Simulation summary

HSE06 hybrid DFT gives F$_2$H$_4$K$_3$Tl$_3$ in C2, #5 (with the lattice vectors of Cs$_3$K$_3$H$_4$F$_2$) (remark: doubtful) a hole mass (harmonic mean over directions) of 0.653 m_e.

DFT (PBEsol) gives CK$_2$O$_3$ in P2$_1$/m, #11 (remark: doubtful) a hole mass (harmonic mean over directions) of 4.703 m_e.

DFT-LDA gives LiYRhSb in F-43m a hole mass (harmonic mean over directions) of 0.297 m_e.

r2SCAN meta-GGA predicts that HgLi$_2$S$_2$Se$_2$Si in Fmm2, #42 (remark: doubtful) has a hole mass (harmonic mean over directions) of 1.027 m_e.